crystal	symmetry	method	ρ [g/cm^3]	E_hull (compound itself excluded from the hull) [meV/atom]	cohesive energy [eV atom⁻¹]	DOS at the Fermi level [per eV per atom]
intermetallic EuAuHg2	Cmcm	r2SCAN	12.70	2	2.19	0.57